First-principles data

| formula | system | functional | remark | migration barrier of the interstitial F (along [-101]) [eV] | migration barrier of the interstitial F (along [1-21]) [eV] |
|---|---|---|---|---|---|
| F diffusion along the coincidence interface of Rh(111) with two sheets of graphene | matched at 13:16 surface cells, rotated by 13.9°, graphene strained by -1.6% and -1.6% | RPBE+D4 | the same calculation in r2SCAN missed its lab check; an idealized interface; its electronic state is unsure; its dispersion energy is unsure | 0.45 | 0.45 |